Computed values

Within r2SCAN+rVV10, SiMe3(NMe2) adsorbed on fluorinated anatase TiO2(101), with 5.2 terminal F and 5.2 bridging F per nm² (non-dissociative adsorption, θ = 0.86 nm⁻²) (remark: the gap nearly closes, so it's sensitive to the cell and method) is found to have a min. nonbonded d(H···Ti), H in adsorbate, Ti in surface of 3.29 Å, a largest Si-N bond length change upon adsorption of 0.043 Å, a largest Si-C bond length change upon adsorption of -0.014 Å and a largest C-N bond length change upon adsorption of -0.010 Å.
dicobalt hexacarbonyl tert-butylacetylene adsorbed on TiN(111), with a full layer of O in the places of the next N (coverage 0.68 per nm², intact) was studied in r2SCAN+rVV10 (remark: an idealized termination), where its min. nonbonded d(H···Ti), H in adsorbate, Ti in surface equals 3.02 Å, its largest change in Co-Co bond length on adsorption equals 0.014 Å and its largest Co-C bond length change upon adsorption equals -0.014 Å.